Computed values

ScZnGe2 in I4/mmm
functional: r²SCAN
density of states at the Fermi level: 0.29 per eV per atom

La2SiO4(CO3) in P-1
functional: r²SCAN
mh* at 19° from [111]: 1.4 m_e
mh* at 8° from [1−10]: 4.6 m_e
mh at 21° to [001]: 6.4 m_e

LaV2Ge2 in I4/mmm
functional: r²SCAN
Ge 4s electron count per atom (filled states): 1.3
barycentre of the filled part of the Ge 4s band referenced to the Fermi energy: -8.77 eV
Ge 4p electron count per atom (filled states): 3.1
barycentre of the filled part of the Ge 4p band referenced to the Fermi energy: -2.66 eV

BaAuPuTe3 in Cmcm
functional: HSE
calculated minimum direct energy gap: 1.32 eV

K4PtO4 in I4/m
functional: HSE
maximum absolute site-projected moment within Pt spheres: 0.71 Bohr magnetons
maximum absolute site-projected moment within O spheres: 0.32 Bohr magnetons

Nd3FeO6 in Cmc21
functional: r2SCAN+U shifted to the HSE06 gap
n∞: 1.99
ε∞: 3.96
index of refraction n for 589 nm light: 2.03
optical birefringence (λ → ∞): 0.030
birefringence at a wavelength of 589 nm: 0.033
νd: 33

Y4Ni3Bi8 in P-4m2
functional: r2SCAN+rVV10
E_form: -0.6 eV per atom

Sr2Ca5Sn3N2 in Cmmm
functional: r²SCAN
Im ε_inter at ħω = 3 eV: 11
Im ε_inter at ħω = 5 eV: 4.8

CsCl-type CsAu in Pm-3m
functional: r²SCAN
ratio of bulk to shear moduli (K/G): 1.75
longitudinal elastic wave velocity (vl): 1.88 km s⁻¹
sound velocity vT (shear mode): 1.07 km s⁻¹
vm: 1.19 km s⁻¹
Debye temperature (ΘD): 104 K
theoretical minimum κL: 0.19 W/m-K
expt.: Debye temperature 72 K (CsCl type, 4.2 K, from recoil-free fraction relative to metallic Au, at 1 bar, 197Au Mössbauer spectroscopy)

TlInICl in R3m
functional: r2SCAN+rVV10
⟨V_Bader⟩(Tl): 33.4 Å^3
⟨V_Bader⟩(In): 30.5 Å^3
⟨V_Bader⟩(I): 47.1 Å^3
⟨V_Bader⟩(Cl): 33.4 Å^3

PdSeS in P212121
functional: r2SCAN+rVV10
⟨V_Bader⟩(Pd): 18.3 Å^3
⟨V_Bader⟩(Se): 22.5 Å^3
⟨V_Bader⟩(S): 20.8 Å^3

Rb2CuTaS4 in Fddd
functional: r2SCAN+rVV10
slope of Eg versus pressure: 4.6 meV/GPa
calculated ∂Eg/∂(ln V): -0.10 eV
calculated rate of change of the minimum vertical gap with the natural logarithm of volume: -0.30 eV
bulk modulus: 21.0 GPa

V2Fe3Si in P63/mmc
functional: r²SCAN
E_form: -0.2 eV per atom

V2CrSi in Ama2
functional: r²SCAN
mean net atomic charge of V from Bader analysis: 0.63 e
mean net atomic charge of Cr from Bader analysis: 0.02 e
mean net atomic charge of Si from Bader analysis: -1.28 e

ThPu2I6 in R3m
functional: r2SCAN+rVV10
net magnetic moment μ: 0.0 Bohr magnetons per atom

La3AuGe3 in Imm2
functional: r²SCAN
density of states at the Fermi level: 0.40 per eV per atom